Computed values

CsCl-type NiAl(110) with 6.5 N atoms per nm², deposited at random and annealed (mean of 2 samples, 93 Å² surface cell) was studied in LAK + Boltzmann transport (remark: the same calculation in r2SCAN missed its lab check on pure metals; some of the deposited atoms didn't stay), where its 1 - p (0 for a specular surface) equals 0.887, its direction-averaged (ρ − ρ$_{bulk}$)·d per surface of a thick film equals 12.34 μΩ cm nm, its (ρ − ρ$_{bulk}$)·d per surface of a thick film, current parallel to [001] equals 9.18 μΩ cm nm and its (ρ − ρ$_{bulk}$)·d per surface of a thick film, current parallel to [1$\bar{1}$0] equals 15.50 μΩ cm nm.
Within LDA, dual cation-doped m-ZrO$_{2}$ (P21/c) with Gd on 12.5% and Si on 6.25% of cation sites and charge-compensating vacancies on 3.12% of O sites (zero stress, one Zr$_{26}$Gd$_{4}$Si$_{2}$O$_{62}$ special quasirandom structure (SQS)) is found to have a direction-averaged clamped-strain static permittivity of 20.4, a lowest principal clamped static permittivity ε^S of 17.1, an intermediate principal static dielectric constant (strain-clamped) of 19.8 and a largest principal static relative permittivity ε^S of 24.1.
The reaction C2H3O2* + H2O → AcOH + OH* at a full inhibitor layer of acetic acid (bound by AcOH + OH* → C2H3O2* + H2O; 4.1 per nm²) on amorphous TiO2 with 4.1 OH per nm² (1.46 nm² cell, gas at 10 Pa) was studied in transition-state theory on rev-vdW-DF2//r2SCAN+rVV10 (remark: r2SCAN+rVV10 missed its lab check on layers' densities and losses; includes a rearrangement of the surface; one patch of a glass that a learned potential made; the loss may only thin the layer), where its log10 of the net rate per site in s⁻¹ at 150 °C, ignoring competing reactions equals 1.0, its log10 of the net rate per site in s⁻¹ at 250 °C, ignoring competing reactions equals 2.0, its log10 of the net rate per site in s⁻¹ at 350 °C, ignoring competing reactions equals 2.7 and its log10 of the net rate per site in s⁻¹ at 450 °C, ignoring competing reactions equals 3.2.
Within HSE06-D3//r2SCAN+rVV10, H$_{2}$O adsorbed on a bare Cu$_{2}$O(111) slab (adsorbed without dissociation, 0.81/nm²) is found to have an adsorption energy, defined as E(adsorbate/surface) − E(surface) − E(free adsorbate) of -1.07 eV.